Simulation summary

## Ru$_{4}$CSi$_{3}$ [R3]
HSE06@PBE results
remark: doubtful: the step to a band edge, which was taken from another method's bands, may not hold here
calculated VBM–CBM gap: 0.39 eV

## indium aluminum arsenide In$_{2}$Al$_{5}$As$_{7}$ [I$\bar{4}$m2], +1.5% isotropic strain within the (110) plane
RPBE results
calculated lowest direct band-gap energy E$_{dir}$: 1.216 eV

## Rb$_{2}$SbBr$_{6}$ (rubidium hexabromoantimonate(IV)) [Fm$\bar{3}$m], -3% (001) biaxial strain, out-of-plane dimension fixed
PBEsol results
DOS within ~0.2 eV of E$_{F}$: 0.282 states/eV per atom
strain energy: 7.291 meV atom⁻¹
avg. in-plane stress (+ = tension): -1.258 GPa

## ZnSiO3 [R32], +3.6% uniaxial strain along [0001]
PBE+D3(BJ) results
calculated VBM–CBM gap: 2.76 eV

## SnSi$_{7}$C$_{8}$ [Cm], ε = -4.5% along [001], all other strain components zero
GFN1-xTB (tight binding) results
average electron effective mass: 0.61 mₑ

## ScB7N8 [Imm2]
PET-OMAD-S (machine-learned potential) results
remark: doubtful: it includes the strain energy of another functional's geometry
enthalpy of formation: -0.78 eV per atom

## In3GaN4 [P63mc], +1% biaxial strain in the (10-10) plane
HSE06@PBE results
calculated VBM–CBM gap: 1.05 eV

## hafnium titanium niobium silicide HfTi$_{2}$NbSi$_{8}$ [Amm2], +3% isotropic strain within the (001) plane
PBEsol results
length of lattice vector a: 7.396 Å
length of lattice vector b: 3.655 Å
c: 13.42 Å
D$_{calc}$: 5.419 g/cm3
⟨d$_{NN}$⟩: 2.565 Å
shortest Hf–neighbor distance in the first coordination shell: 2.705 Å

## indium gallium selenide In$_{3}$GaSe$_{4}$ [P3m1], +1% isotropic strain within the (0001) plane
PET-MAD-S 1.6+D3(BJ) (machine-learned potential) results
mean atomic volume: 28.5 Å3/atom

## iridium cobalt silicide IrCoSi$_{2}$ [P2$_{1}$]
PET-OMat-S (machine-learned potential) results
mean atomic volume: 12.3 Å3/atom

## intermetallic MnFeCo$_{6}$ [P4/mmm]
PBE results
remark: doubtful
DOS within ~0.2 eV of E$_{F}$: 1.426 states/eV per atom
spin polarization around the Fermi energy: -21.55 %
maximum site-projected spin moment: 2.541 Bohr magnetons

## Si (silicon), atomically thin sheet
GFN1-xTB (tight binding) results
average two-dimensional elastic modulus E$_{2D}$: 56.90 N/m

## W$_{3}$S$_{4}$Se$_{2}$, atomically thin sheet
r²SCAN results
remark: doubtful
orientationally averaged effective hole mass (harmonic average): 0.416 mₑ

## ScNO$_{4}$ [I4$_{1}$/amd]
WC results
remark: doubtful: it includes the strain energy of another functional's geometry
enthalpy of formation: -1.43 eV per atom

## NaNiAlF6 [P321]
r²SCAN results
calculated gap between occupied and unoccupied bands at the sampled k-points (may overestimate the band gap, reported as 0 below 0.1 eV): 3.32 eV

## Sn2Ge3SSe4 [Cm]
r²SCAN results
shortest Ge–neighbor distance in the first coordination shell: 2.429 Å
largest Ge–ligand distance in the first coordination shell: 3.426 Å

## intermetallic Fe$_{2}$Co$_{7}$Ni [P3m1]
PBE results
net spin moment: 1.68 μB per atom

## tin germanide SnGe [F$\bar{4}$3m]
PBEsol results
remark: without LO-TO splitting
top zone-centre optical mode: 228 cm^-1

## corundum V2O3 [R-3c], -2% biaxial strain in the (10-10) plane
PBEsol results
c: 13.96 Å
D$_{calc}$: 5.390 g/cm3
⟨d$_{NN}$⟩: 1.929 Å
shortest V–neighbor distance in the first coordination shell: 1.928 Å
largest V–ligand distance in the first coordination shell: 2.012 Å
(10$\bar{1}$0) out-of-plane strain: 2.322 %
measured: unstrained V2O3 (karelianite, R-3c): a = 4.954, c = 14.008 Å, density 5.021 g/cm³ (X-ray density from cell volume, diffraction)

## Ge$_{2}$BiSb$_{3}$Te$_{8}$ [Cm]
rev-vdW-DF2 results
calculated VBM–CBM gap: 0.25 eV

## cadmium tin oxide CdSn$_{2}$O$_{3}$, atomically thin sheet, fixed MgSn$_{2}$O$_{3}$ cell
LDA results
calculated lowest direct band-gap energy E$_{dir}$: 1.118 eV

## rhenium molybdenum oxide ReMoO$_{6}$ [P4mm]
PBEsol results
D$_{calc}$: 5.814 g/cm3
length of lattice vector a: 5.330 Å
c: 3.802 Å

## tungsten molybdenum telluride WMo$_{3}$Te$_{8}$ [Pmm2], uniaxial [100] strain of -1%
rev-vdW-DF2 results
calculated lowest direct band-gap energy E$_{dir}$: 0.783 eV

## La$_{2}$SO$_{6}$ [C2/c], +1.6% (010) biaxial strain, out-of-plane dimension fixed
PBE results
strain energy: 4.186 meV atom⁻¹
avg. in-plane stress (+ = tension): 3.315 GPa